Simulation summary

DD-r2SCANH predicts that NaH4BO4 (Cc) has a computed band gap of 9.8 eV.

PBE+U gives VO (R-3m) a computed band gap of 1.9 eV.

PBEsol gives K3TaSe6 (potassium tantalum selenide) (P1) a computed band gap of 0.9 eV.

r²SCAN gives Co2Ni7H3 (cobalt nickel hydride) (P-31m) a computed band gap of 0.0 eV.

HSE06 gives CsSrSb (cesium strontium antimonide) (P4/nmm) a computed band gap of 1.9 eV.

HSE06 predicts that CsB2O3F (P3) has a computed band gap of 6.4 eV.

HSE06 gives HgTlO2Cl (C2/m) a computed band gap of 1.5 eV.

As measured, Cu3ScS3 (trigonal, P-3) has a band gap of 1.86 eV (thermal gap from conductivity). HSE06 predicts that Cu3ScS3 (copper scandium sulfide) (P21/m) has a computed band gap of 0.8 eV.

DD-r2SCANH with spin-orbit coupling predicts that Ti2GeO6 (P42/mnm) has a computed band gap of 3.3 eV.

HSE06+D3 gives P4O8 (C2/c) a computed band gap of 5.7 eV.

r2SCAN+rVV10 predicts that CsGaCl4 (I-4) has a computed band gap of 5.3 eV.

r2SCAN+rVV10 gives Na3Ni11Co3O28 (P1) a computed band gap of 0.1 eV.